Task: estimate the r²SCAN (VASP) result for substitutional Zr on the Si site at the (6,2) double Shockley stacking fault on the (0001) plane in SiC in P6₃mc (polytype 4H, Zhdanov numbers along the outward normal of the Si face, net charge 0).
Answer: ΔV_rel at a site remote from the fault plane 10.8 Å3

Task: estimate the optB88-vdW//rev-vdW-DF2 result for CH₃NH₂* decomposition to CH₂NH₂* + H* over Mo/N-terminated β-Mo₂N(001) (remark: the same calculation in rev-vdW-DF2 missed its lab check).
Answer: activation energy (Ea) relative to the adsorbed reactant state 0.91 eV and energy of the activated complex relative to the reactant in the gas phase -0.60 eV

Q: What does HSE06 on r²SCAN geometries give for a Zn atom (neighbours O at 1.84, 1.90 and 1.95 Å; nearest metal In at 2.89 Å; 2.28 Å from the defect) at an O vacancy (charge +2; the missing O was bonded to 1 In, 1 Ga and 1 Zn; nearest metals Zn at 2.3 Å, In at 3.3 Å, Ga at 3.3 Å and In at 3.6 Å) in low-density a-InGaZnO₄ (ρ = 4.75 g/cm³) (remark: such values missed their lab check; a learned potential made the glass)?
A: The nuclear quadrupole coupling constant C_Q of ⁶⁷Zn is 52.9 MHz and the EFG tensor asymmetry is 0.49.

Q: What does r²SCAN ΔSCF on HSE06 geometries give for a Si atom (bonded to 1 O at 1.65 Å and 3 N at 1.65 to 1.75 Å; 1.6 Å from the defect's centre; 0.3 Å into the amorphous SiO2 from the interface) at an O vacancy (charge 0; 1.4 Å into the amorphous SiO2 from the interface) in a stack of SiO₂/Si₃N₄ (remark: atoms' shifts narrowly missed their lab check; one small model of the interface; atoms move off their sites; the frozen core made Si's shifts 12% too large in test molecules; includes this model's interface dipole)?
A: The Si 2p core-level shift with respect to the mean binding energy in the interior of a-Si₃N₄ without the defect is -0.37 eV.

Q: What does PBEsol + Landauer transport give for the Σ9 (114)[1-10] symmetric tilt grain boundary in bcc Nb (remark: the same calculation in r2SCAN missed its lab check; a lower structure may exist)?
A: The AR is 0.662 fΩ m², the average electron reflection coefficient is 56.2 % and the conductance per area from the Landauer formula is 0.8488 ×10¹⁵ S/m².

Task: estimate the ωB97M-V without VV10//ωB97X-D3(BJ) result for gaseous V(NH2) (name: amidovanadium).
Answer: μ 1.09 D

Q: What does ωB97M-V//ωB97X-D3(BJ) give for the gas-phase dissociation SnH3Et⁻ → SnH3⁻ + C2H5 (remark: not checked against measurements; the ion is at best metastable)?
A: The D(0 K) is 0.26 eV.

Q: What does transition-state theory on r²SCAN+rVV10 give for the reaction Ru(EtCp)2 → C14H17Ru* + H* (by C-H scission; Ru(EtCp)2 = bis(ethylcyclopentadienyl)ruthenium) on clean Mo(110) surface (at a gas pressure of 10 Pa, in a 1.12 nm² simulation cell) (remark: this method missed its lab check on sticking probabilities; crowded by its periodic images; the adsorbed molecule has a nearly broken bond)?
A: The Arrhenius Ea of the reaction from the adsorbed state at 250 °C is 0.26 eV, the lg(A/s⁻¹) for the forward reaction of the adsorbed reactant, T = 250 °C is 13.5 and the log k (base 10, k in s⁻¹) for the surface reaction from the adsorbed state at 250 °C is 11.0.